DFT results

With r2SCAN+rVV10, we obtain for Ba5P2OSe (Cmc21) an energy above the convex hull of 43 meV/atom, an E_coh per atom of 4.47 eV/atom and a mass per unit volume of 4.87 g/cm3.

Calculations on Zr4Ir3Pt (Pm) with r²SCAN yield a volume-normalized absorption cross section of a small nanosphere in water (400–700 nm) of 11 μm²/μm³ and a volume-normalized absorption cross section of a small nanosphere in water (700–1350 nm) of 5.4 μm²/μm³.

Calculations on YAgF4 (Cmmm) with r²SCAN yield an energy above the convex hull of 161 meV/atom, an E_coh per atom of 4.98 eV/atom and a mass per unit volume of 4.39 g/cm3.

Calculations on Cs6Au5I (C2/m) with r²SCAN yield a Cs 5p electron count per atom (filled states) of 6.0, a centre of gravity of the occupied Cs 5p states with respect to the top of the valence band of -7.66 eV, an Au 5d electron count per atom (filled states) of 10, a centre of gravity of the occupied Au 5d states with respect to the top of the valence band of -1.23 eV, an I 5p electron count per atom (filled states) of 5.7 and a centre of gravity of the occupied I 5p states with respect to the top of the valence band of -1.16 eV.

With r2SCAN+SOC, we obtain for AgPb(BF4)F2 (P1) a valence-band spin splitting of 18 meV and a SOC-induced conduction-band spin splitting of 330 meV.

Calculations on Ni2IrZn8 (Cmmm) with r²SCAN yield a L* of 80, a CIELAB a* of 3, a b* value of 9 and a C* of 10.

Calculations on ZnZrF6 (Fm-3m) with r²SCAN yield a conduction-band effective mass of 25.00 m₀.

Calculations on NaAtO2F2 (Cmcm) with r2SCAN+SOC yield a valence-band spin splitting of 0.00 meV, a spin-splitting parameter α of the valence band of 0.00 eV Å, a SOC-induced conduction-band spin splitting of 0.00 meV and a conduction band spin splitting parameter αc of 0.00 eV Å.

With r2SCAN+rVV10, we obtain for SrCaMg2Bi4 (I4mm) a C11 of 84.9 GPa, a C12 of 28.3 GPa, a C13 of 15.7 GPa, a C33 of 54.5 GPa, a C44 of 20.8 GPa and a C66 of 32.9 GPa.

Calculations on Ca2Pt2Sn3 (C2/m) with r²SCAN yield a formation energy of -0.77 eV/atom.

Calculations on RhPtAu2 (P4mm) with r²SCAN yield a Rh 4d electron count per atom (filled states) of 8.2, a Rh 4d-band center vs. EF (occupied states) of -2.53 eV, a Pt 5d electron count per atom (filled states) of 9.0, a Pt 5d-band center vs. EF (occupied states) of -3.26 eV, an Au 5d electron count per atom (filled states) of 9.7 and an Au 5d-band center vs. EF (occupied states) of -4.25 eV.

With r²SCAN, we obtain for Y4MnGa12 (Im-3m) a local magnetic moment on Y of -0.03 μ_B and a local magnetic moment on Mn of 2.95 μ_B.